First-principles data

According to PBEsol (partly with r2SCAN force constants) + T-matrix and Boltzmann transport, calcium replacing silicon in beta-silicon nitride (space group No. 176) (defect charge -2, conc. 1E20 cm-3, w/o free-carrier scattering, directional avg.) (remark: the same calculation in r2SCAN missed its lab check on dopants that give free carriers; the defect's scattering is probably a little low; this method makes the pure crystal's conductivity far too high) has a κL (300 K, defect IFC perturbation only) of 51.0 W/mK.
At the r2SCAN + T-matrix and Boltzmann transport level, interstitial Fe in cubic BAs (space group F-43m) (neutral, 2 unpaired electrons, 1e20 defects/cm³) (remark: this method missed its lab check; leaves out scattering by the defect's spin or reorientation) shows a κ_lat at 300 K with boundary scattering (L = 20 nm) of 16.8 W/mK, a κ_lat at 300 K with boundary scattering (L = 100 nm) of 40.5 W/mK and a κ_lat at 300 K with boundary scattering (L = 1000 nm) of 78.2 W/mK.
According to r2SCAN + T-matrix and Boltzmann transport, nitrogen replacing oxygen in β-gallium(III) oxide (threefold-coordinated O site with two tetrahedral Ga neighbors, -1 charge state, free-carrier scattering neglected, defect concentration 1×10²⁰ cm⁻³, directionally averaged) (remark: this method missed its lab check on dopants that give free carriers; the defect's scattering is probably a little low) has a κL (300 K, defect IFC perturbation only) of 18.1 W/mK.
At the r2SCAN + T-matrix and Boltzmann transport level, gadolinium on a lattice site in silicon (off-centre Gd configuration, q = +1, n_def = 1 × 10^20 cm^-3, phonon–electron scattering omitted) (remark: this method missed its lab check on dopants that give free carriers) shows a κ_lat at 300 K with boundary scattering (L = 20 nm) of 11.5 W/mK, a κ_lat at 300 K with boundary scattering (L = 100 nm) of 19.3 W/mK and a κ_lat at 300 K with boundary scattering (L = 1000 nm) of 25.5 W/mK.